r2SCAN+rVV10 run on Pm-3m TmAu(110) on P-4m2 AlInAs2(100) [zincblende (110)] (remark: this method failed a lab check: work of separation) finished: work of separation = 1.62 J/m²
r2SCAN+rVV10 run on InGaP2 (112) [P-4m2] [zincblende (110)]/La2Si2O7 (011) [P21/c] finished: work of separation = 0.71 J/m², shortest distance across = 2.16 Å, interface dipole = 2.18 eV